Computed values

Sn substituting for As (Sn_As) in BiAsSe in Pnma, orthorhombic (1 out of 8) was studied in PBEsol+D3(BJ), where its density of states N(E) averaged over approximately E_F ± 0.4 eV equals 0.199 states/eV per atom.
The neutral La self-interstitial (La_i) in InZn2La2 in P4/mbm, tetragonal (30-atom supercell) was studied in r2SCAN meta-GGA, where its density of states N(E) averaged over approximately E_F ± 0.4 eV equals 0.739 states/eV per atom.
Cu3SmBa2O6 in P4/mmm, tetragonal was studied in MS-B86bl, where its density of states N(E) averaged over approximately E_F ± 0.4 eV equals 0.576 states/eV per atom, its spin polarization around the Fermi energy equals 44.83 % and its largest local magnetic moment (spin contribution) equals 4.980 Bohr magnetons.
Zn6ZrY in P-6m2, hexagonal was studied in r2SCAN meta-GGA, where its density of states N(E) averaged over approximately E_F ± 0.4 eV equals 0.417 states/eV per atom.
Within HSE06 hybrid DFT, Ir substituting for Ta (Ir_Ta) in tantalum disilicide (TaSi2) in P3212, trigonal (1 out of 9) is found to have a density of states N(E) averaged over approximately E_F ± 0.4 eV of 0.211 states/eV per atom.
WSc7Si16 in P-1, triclinic (closely spaced dopants) was studied in BEEF-vdW, where its density of states N(E) averaged over approximately E_F ± 0.4 eV equals 0.325 states/eV per atom.
NbHf3S8 in P-3m1, trigonal was studied in HSE06+D3(BJ), where its density of states N(E) averaged over approximately E_F ± 0.4 eV equals 0.160 states/eV per atom.
Se substituting for S (Se_S) (next to 3 Re) in SnRe3S4Te4 in R3m, rhombohedral (1 out of 16) was studied in r2SCAN+D3(BJ), where its density of states N(E) averaged over approximately E_F ± 0.4 eV equals 0.394 states/eV per atom.
A neutral La vacancy in MgLaRh4 in F-43m (24-atom cell) was studied in SCAN+rVV10, where its density of states N(E) averaged over approximately E_F ± 0.4 eV equals 1.008 states/eV per atom.
Pd substituting for Pt (Pd_Pt) in Cu4PtTi in F-43m, cubic (Pd doping level: 25%) was studied in DFT-LDA, where its density of states N(E) averaged over approximately E_F ± 0.4 eV equals 0.491 states/eV per atom.
Within r2SCAN+rVV10, a neutral O interstitial (O_i) in Sn6Ag12Au in R-3, rhombohedral (38-atom supercell) is found to have a density of states N(E) averaged over approximately E_F ± 0.4 eV of 0.318 states/eV per atom.
Within SOGGA, Zn6RuIrLa8 in Cmmm, orthorhombic is found to have a density of states N(E) averaged over approximately E_F ± 0.4 eV of 0.795 states/eV per atom.
Within DFT (PBEsol), InSc in P4/mmm, tetragonal is found to have a density of states N(E) averaged over approximately E_F ± 0.4 eV of 0.866 states/eV per atom.
HfNiZn11 in P-1 was studied in AM05, where its density of states N(E) averaged over approximately E_F ± 0.4 eV equals 0.320 states/eV per atom.
BiSrBaF2 in I4mm, tetragonal was studied in r2SCAN meta-GGA, where its density of states N(E) averaged over approximately E_F ± 0.4 eV equals 0.171 states/eV per atom.
Ti3PtC2 in P63/mmc was studied in DFT (PBEsol), where its density of states N(E) averaged over approximately E_F ± 0.4 eV equals 0.542 states/eV per atom.
Co7PdSi2Ge2 in Pm, monoclinic was studied in r2SCAN+rVV10, where its density of states N(E) averaged over approximately E_F ± 0.4 eV equals 0.617 states/eV per atom, its spin polarization around the Fermi energy equals -40.21 % and its largest local magnetic moment (spin contribution) equals 1.256 Bohr magnetons.
Within HSE06 hybrid DFT, Ta substituting for Sc (Ta_Sc) in BiSc2Se in R-3m, rhombohedral (1 out of 14) is found to have a density of states N(E) averaged over approximately E_F ± 0.4 eV of 0.319 states/eV per atom.
A neutral vacancy on the Pt sublattice (V_Pt) in SnPd8Pt2 in P-1, triclinic (33-atom supercell) was studied in HSE03, where its density of states N(E) averaged over approximately E_F ± 0.4 eV equals 0.898 states/eV per atom.
Zr substituting for Y (Zr_Y) in SnPdY in P-62m, hexagonal (Zr doping level: 11.1%) was studied in r2SCAN meta-GGA, where its density of states N(E) averaged over approximately E_F ± 0.4 eV equals 0.356 states/eV per atom.
Within r2SCAN meta-GGA, AlAuTa2 in Immm, orthorhombic is found to have a density of states N(E) averaged over approximately E_F ± 0.4 eV of 0.549 states/eV per atom.
MoTa3AsP3 in Amm2, orthorhombic was studied in DFT (PBEsol), where its density of states N(E) averaged over approximately E_F ± 0.4 eV equals 0.324 states/eV per atom, its Voigt–Reuss–Hill shear modulus equals 129.9 GPa, its Hill Young's modulus E_H equals 323.4 GPa and its isotropic Poisson ratio (VRH) equals 0.245.
Ta substituting for Nb (next to 4 Ge, 4 Nb, 4 Ni and 1 Si) in Nb2Ni2GeSi in P4mm (1 in 8) was studied in DFT (PBEsol), where its density of states N(E) averaged over approximately E_F ± 0.4 eV equals 0.695 states/eV per atom.
Within DFT (PBEsol), Pd4La3Ge4 in C2/m, monoclinic is found to have a density of states N(E) averaged over approximately E_F ± 0.4 eV of 0.661 states/eV per atom.